First-principles data

[DFT (r2SCAN)] amorphous InGaZnO4 of low density (5.53 g/cm³), Zn atom (bonded to 4 O; 2.74 Å from the defect) at interstitial H (charge -1; as a hydroxyl; nearest metals Ga at 2.3 Å, Zn at 2.4 Å, Zn at 2.7 Å, Ga at 2.8 Å and In at 2.9 Å) (remark: such values missed their lab check; a learned potential made the glass; metals trap two of the electrons, and in HSE06 such forms are almost never as stable as charge +1; the sign means little, as η is near 1): C_Q (e²qQ/h) of ⁶⁷Zn = -14.0 MHz, quadrupolar asymmetry = 0.92